{"formula": "a-InGaZnO4 (cooling rate 3 K/ps)", "case": "H atom (neighbours In at 1.95 Å (which has 5 O), In at 2.02 Å (6 O); nearest O at 2.57 and 2.63 Å) at an O vacancy holding one H (charge +1; as H on metal; the missing O was bonded to 3 In and 1 Zn; nearest metals In at 2.1 Å, In at 2.1 Å, In at 2.5 Å, Zn at 2.7 Å and Ga at 3.1 Å)", "xc": "LAK on r²SCAN geometries", "remark": "such values missed their lab check, which had only other elements; a learned potential made the glass", "electric quadrupole coupling constant C_Q of the ²H nucleus [MHz]": 0.051, "asymmetry η_Q of the quadrupole coupling tensor": 0.11}